DFT results

Q: What does LDA give for a neutral In-on-Se antisite (In_{Se}) in beta-InSe (cell size N_atoms = 32) (remark: doubtful)?
A: The total magnetic moment per cell is 0.000 Bohr magnetons and the max. atomic spin moment ms is 0.000 Bohr magnetons.

Q: What does rev-vdW-DF2 give for a P-for-S substitution (P_{S}) (next to 3 Ge) in GeS4Sn [P-3m1, no. 164] (1/16 substitution)?
A: The total magnetic moment per cell is 0.937 Bohr magnetons and the max. atomic spin moment ms is 0.225 Bohr magnetons.

Q: What does PBEsol give for a neutral Cr vacancy (V_{Cr}) in corundum-type Cr2O3 (cell size N_atoms = 40)?
A: The total magnetic moment per cell is 0.000 Bohr magnetons and the max. atomic spin moment ms is 2.171 Bohr magnetons.

Task: estimate the PBE result for a N-for-O substitution (N_{O}) in anti-CdCl2-type Cs2O (25% N-doped).
Answer: total magnetic moment per cell 1 Bohr magnetons and max. atomic spin moment ms 0.862 Bohr magnetons

Q: What does PBEsol give for Cl substituting for S (6-fold site) in a sheet of GeBi2S2Te2 (1 in 8) (remark: doubtful)?
A: The total magnetic moment per cell is 0.350 Bohr magnetons and the max. atomic spin moment ms is 0.012 Bohr magnetons.

Q: What does PBE give for Ge substituting for As (site 2 of 5) in Al6As5Sb [P3m1] (20% Ge) (remark: doubtful)?
A: The total magnetic moment per cell is 0.127 Bohr magnetons and the max. atomic spin moment ms is 0.032 Bohr magnetons.

Q: What does LDA give for an As-for-S substitution (As_{S}) (site 1 of 2) in Hf3S4Se2 [P-3m1, no. 164] (25% As-doped) (remark: doubtful)?
A: The total magnetic moment per cell is 0.000 Bohr magnetons and the max. atomic spin moment ms is 0.000 Bohr magnetons.

Task: estimate the PBE result for P substituting for O in calcite-type AlBO3 [R-3c] (4.17% P).
Answer: total magnetic moment per cell 1 Bohr magnetons and max. atomic spin moment ms 0.359 Bohr magnetons